Calculations on Ca3MnZr4(AsO4)8 [I-42m] with B3LYP (remark: the magnetic order is undecided) yield a magnetic moment per atom of 0.10 μ_B/atom. With DFT-PBEsol, we obtain for rhombohedral Ga2Ti5N3 [R-3m, no. 166] a magnetic moment per atom of 0.00 μ_B/atom.